| formula | system | method | Lu 6s component of the MO hosting the attached electron after geometry relaxation of the anion [%] | Lu 5d component of the MO hosting the attached electron after geometry relaxation of the anion [%] | Br 4p component of the MO hosting the attached electron after geometry relaxation of the anion [%] | share of the attached electron's orbital in the relaxed anion not accounted for by the isolated atoms' occupied shells [%] | rms radius of the anion orbital holding the extra electron after geometry relaxation [Å] |
|---|---|---|---|---|---|---|---|
| gaseous LuBr2 | name: lutetium dibromide | ωB97M-V//ωB97X-D3(BJ) | 70 | 16 | 4 | 9 | 2.3 |